DFT results

At the SCAN level, PdPt₂Ti [P4mm, tetragonal] (remark: doubtful) shows an electronic DOS in a window of about ±0.2 eV centered on the Fermi energy of 0.752 states/eV per atom.
According to DFT (PBE), YLuPBi [R3m, rhombohedral] has a computed band gap of 0.00 eV.
According to DFT (PBEsol), PdSi [P2₁3, cubic] (cell parameters taken from CoSi) has a lowest zone-centre optic mode frequency (negative when imaginary) of 108.7 cm-1.
According to SevenNet-l3i5 (machine-learned potential), a sheet of GeAsSe (+2% uniaxial strain in its plane, at right angles to a shortest lattice vector, other dimensions held) has a total energy per atom referenced to zero strain of 1.374 meV atom⁻¹ and a uniaxial stress as force per unit width (positive for tension) of 0.494 N/m.
At the MS2 level, zinc blende MnAs (remark: doubtful: it includes the strain energy of another functional's geometry) shows a relative energy vs. the Pnma polymorph of 458.7 meV atom⁻¹.
At the PBE+D3(BJ) level, PtSSe [C2/m, monoclinic] shows a minimum first-shell distance around S of 2.389 Å and a longest center-to-vertex distance in the S coordination polyhedron of 2.410 Å.
At the revPBE+D3(BJ) level, MgNaKF₄ [I4mm, tetragonal] ((001) biaxial strain, ε∥ = -3.6%, ε⊥ = 0) shows an electron effective mass m* of 0.57 mₑ.
According to HSE06 hybrid DFT, ordered PbS₀.₈₇₅Se₀.₁₂₅ [P2/m, monoclinic] ((001) biaxial strain, ε∥ = +1.5%, ε⊥ = 0) has a computed band gap of 0.92 eV.
According to DFT (PBE), TaSbO₅ [Pm, monoclinic] has a static k value of 35.1.
At the revPBE level, SnTa₃S₆ [P6₃/mcm, hexagonal] (-1% equibiaxial strain in (0001)) shows an electronic DOS in a window of about ±0.4 eV centered on the Fermi energy of 0.267 states/eV per atom.
At the r2SCAN+D3(BJ) level, CdSbS₂Br [C2/m, monoclinic] (remark: doubtful: it includes the strain energy of another functional's geometry) shows a formation energy of -0.73 eV per atom.
At the DFT (PBE) level, NiCo₂Cu [R-3m, rhombohedral] shows a net magnetization of 0.97 μB/atom.
At the SevenNet-0 (machine-learned potential) level, HfZrCSe [R3m] (-1.2% biaxial strain in the (0001) plane) shows an atomic volume of 16.1 Å3/atom.
At the PET-OMAD-S+D3(BJ) (machine-learned potential) level, In2TeSe [P63mc] shows a Hill shear modulus of 14.85 GPa, a Hill Young's modulus EH of 38.61 GPa, an elastic tensor component C11 of 58.27 GPa, an elastic tensor component C12 of 23.24 GPa, an elastic tensor component C13 of 17.95 GPa and an elastic tensor component C33 of 55.17 GPa.
According to SevenNet-0 (machine-learned potential), TaBiPb₂O₆ [P4/mmm, tetragonal] has an atomic volume of 15.7 Å3/atom.
According to LAK, VWNb₂O₈ [Cmm2, orthorhombic] (-1.5% equibiaxial strain in (001)) has a net magnetization of 0.24 μB/atom.